Computed values

Ag2ZnSiTe4 [I-4] / HSE / volume 30 Å^3/atom
CsNaCdTe2 [Cccm] / r²SCAN+rVV10 / volume 37 Å^3/atom